Formula	Case	Theory	Remark	Result
3C-SiC	boron atom occupying a silicon lattice site (B_{Si}), charge -1	HSE06 hybrid DFT	-	B–C interatomic distance (4 closest C neighbours) 1.76 angstrom; B–C bond-stretching stiffness for each of the 4 C atoms closest to B 3.1 eV/Å²
cubic diamond (C)	boron interstitial (B_{i}), neutral, 1 unpaired electron	DFT (PBEsol)	from a small supercell, whose images affect the defect strongly	d(B–C) for the 4th nearest C atom 1.64 angstrom; spring constant along the line from boron to the 4th closest carbon atom 9.3 eV/Å²; d(B–C) for the 5th nearest C atom 2.01 angstrom; spring constant along the line from boron to the 5th closest carbon atom 0.0 eV/Å²